| Formula | Space group | Method | Volume [Å^3/atom] |
|---|---|---|---|
| Al2WN4 | Cc | r2SCAN meta-GGA | 13.0 |
| ZrCrFe | Cmcm | r2SCAN meta-GGA | 15.8 |
| Th2O2S | P-3m1 | r2SCAN meta-GGA | 18.5 |
| Be2SiON2 | Pmc2_1 | r2SCAN meta-GGA | 7.9 |
| Y2Ti2Si3 | C2/c | r2SCAN meta-GGA | 19.1 |
| TaPd2Se4 | Pmc2_1 | r²SCAN+rVV10 | 21.4 |
| K6MnGa3O8(OH)4F2 | P1 | r2SCAN meta-GGA | 14.7 |
| AgPdNbO4 | Imm2 | r2SCAN meta-GGA | 12.8 |